First-principles data

hexagonal Sc₈IrIn₃ (P6₃mc)
functional: DFT (r2SCAN)
electronic density of states at the Fermi level N(EF): 0.21 per eV per atom

orthorhombic U₂Ta₃Ge₄ (Pnma)
functional: DFT (r2SCAN)
electronic density of states at the Fermi level N(EF): 0.60 per eV per atom

HfTi4Se8 (R-3m)
functional: DFT (r2SCAN)
electronic density of states at the Fermi level N(EF): 0.43 per eV per atom

trigonal CaSc₃Cu₈ (P3m1)
functional: DFT (r2SCAN)
electronic density of states at the Fermi level N(EF): 0.65 per eV per atom

Hf6Zr2N (Fm-3m)
functional: DFT (r2SCAN)
electronic density of states at the Fermi level N(EF): 0.95 per eV per atom

tetragonal TmMn₂Ge₂ (I4/mmm)
functional: DFT (r2SCAN)
electronic density of states at the Fermi level N(EF): 0.52 per eV per atom

tetragonal Ti₅TaIn₄ (P4/mmm)
functional: DFT (r2SCAN)
electronic density of states at the Fermi level N(EF): 0.64 per eV per atom

tetragonal Sc₂SiSe (P4/mmm)
functional: DFT (r2SCAN)
electronic density of states at the Fermi level N(EF): 0.22 per eV per atom